Calculated properties

According to EAM (force field), tetragonal PtAg3 (I4/mmm) has a bulk modulus B of 146 GPa.
According to r2SCAN, a neutral O vacancy in SrRuCoO6 (P312) (27-atom cell, from the pure elements) has an energy of formation of 1.75 eV.